Simulation summary

gas-phase dissociative ionization e⁻ + Co(NH2)(cod) → Co(NH2) + cod⁺ + 2 e⁻, cod: 1,5-cyclooctadiene / r2SCAN-D4//ωB97X-D3(BJ) (remark: not checked against measurements) / minimum energy thermochemically required for the reaction at 0 K: 10.70 eV